Computed values

DFT (r2SCAN) run on LiHoSn [P6_3mc], recoil-free γ-ray resonance absorption by tin-119 finished: ⟨δ⟩ relative to CaSnO3 or SnO2 = 1.74 mm/s
DFT (r2SCAN) run on BaCo2Sn8 [Cccm], recoil-free γ-ray resonance absorption by tin-119 finished: ⟨δ⟩ relative to CaSnO3 or SnO2 = 2.28 mm/s
DFT (r2SCAN) run on Ru2Sn13 [P-1], recoil-free γ-ray resonance absorption by tin-119 finished: ⟨δ⟩ relative to CaSnO3 or SnO2 = 2.45 mm/s
DFT (r2SCAN) run on LaCoIrSn2 [P4/nmm], recoil-free γ-ray resonance absorption by tin-119 finished: ⟨δ⟩ relative to CaSnO3 or SnO2 = 1.67 mm/s
DFT (r2SCAN) run on YV6Sn6 [P6/mmm], recoil-free γ-ray resonance absorption by tin-119 finished: ⟨δ⟩ relative to CaSnO3 or SnO2 = 1.79 mm/s
DFT (r2SCAN) run on Sr2NiCuSn4 [Amm2], recoil-free γ-ray resonance absorption by tin-119 finished: ⟨δ⟩ relative to CaSnO3 or SnO2 = 1.95 mm/s
DFT (r2SCAN) run on SrAuSn2 [P2_1/m], recoil-free γ-ray resonance absorption by tin-119 finished: ⟨δ⟩ relative to CaSnO3 or SnO2 = 2.08 mm/s
DFT (r2SCAN) run on La2YbPdPt2Sn3 [Amm2], recoil-free γ-ray resonance absorption by tin-119 finished: ⟨δ⟩ relative to CaSnO3 or SnO2 = 1.83 mm/s
DFT (r2SCAN) run on Ca2NiCu3Sn4 [P-4m2], recoil-free γ-ray resonance absorption by tin-119 finished: ⟨δ⟩ relative to CaSnO3 or SnO2 = 1.87 mm/s
DFT (r2SCAN) run on Ac3BiSn4O14 [R-3m], 119Sn Mössbauer spectrum finished: ⟨δ⟩ relative to CaSnO3 or SnO2 = 0.14 mm/s
DFT (r2SCAN) run on Ba3ZnSn3 [C2/m], recoil-free γ-ray resonance absorption by tin-119 finished: ⟨δ⟩ relative to CaSnO3 or SnO2 = 2.03 mm/s
DFT (r2SCAN) run on IrSn3S [C2/c], 119Sn Mössbauer spectrum finished: ⟨δ⟩ relative to CaSnO3 or SnO2 = 2.33 mm/s
DFT (r2SCAN) run on Sr2Pd4AlSn3 [P-4m2], recoil-free γ-ray resonance absorption by tin-119 finished: ⟨δ⟩ relative to CaSnO3 or SnO2 = 1.80 mm/s
DFT (r2SCAN) run on SrYSn6 [P4/mmm], 119Sn Mössbauer spectrum finished: ⟨δ⟩ relative to CaSnO3 or SnO2 = 2.54 mm/s
DFT (r2SCAN) run on Ca2Au2Sn3 [C2/m], recoil-free γ-ray resonance absorption by tin-119 finished: ⟨δ⟩ relative to CaSnO3 or SnO2 = 2.26 mm/s
DFT (r2SCAN) run on La3Sn7 [Cmmm], recoil-free γ-ray resonance absorption by tin-119 finished: ⟨δ⟩ relative to CaSnO3 or SnO2 = 2.35 mm/s